Simulation summary

Crystal & Case & Theory & Remark & Silicon-chlorine distance in the activated complex (bond being broken) [angstrom] & Magnitude of the imaginary frequency at the transition state in the rigid-slab approximation [cm-1] & Bader charge on the adsorbate in the transition state (net) [e] & ZPE difference between transition state and initial state [eV] \\
\hline
the reaction SiHCl3* → SiHCl2* + Cl* on Ni/Si-terminated NiSi(111) precovered with 1.9 (EtCp) per nm² & 1.54 nm² cell & rev-vdW-DF2 & the layer rearranges into a higher form than its reference, and a lower one may exist & 2.17 & 163 & -0.28 & -0.04 \\
NbSi$_{2}$(10$\bar{1}$2) surface reaction SiH$_{3}$Cl* → SiH$_{3}$* + Cl* (Si-terminated slab, 13.7 at./nm² of preadsorbed Si) & in-plane cell area 1.53 nm² & rev-vdW-DF2 & the layer has a lower arrangement that the search missed & 2.32 & 205 & -0.21 & -0.04 \\
reaction Si$_{2}$Cl$_{6}$* → SiCl$_{2}$SiCl$_{3}$* + Cl* on Si-terminated NiSi$_{2}$(111) precovered with 7.8 Cl per nm² & in-plane cell area 1.15 nm² & rev-vdW-DF2 & the surface itself rearranges; the layer rearranges into a higher form than its reference, and a lower one may exist; the saddle is mainly another motion than the bond's breaking & 3.36 & 30 & -0.65 & -0.03 \\
cleavage of SiH$_{3}$Cl* into SiH$_{3}$* + Cl* on a Mo$_{3}$Si(110) slab terminated by Si and pre-covered by 3.7 N(CH$_{3}$)$_{2}$ per nm² & in-plane cell area 1.35 nm² & rev-vdW-DF2 & the layer rearranges into a higher form than its reference, and a lower one may exist; the search may have missed a lower arrangement of the layer & 2.66 & 81 & -0.83 & -0.04 \\
reaction SiH3Cl* → SiH3* + Cl* on Si-terminated PtSi(011) (axes b < a < c) precovered with 6.3 Cl per nm² & in-plane cell area 1.58 nm² & rev-vdW-DF2 & the surface itself rearranges & 2.38 & 200 & -0.05 & -0.01 \\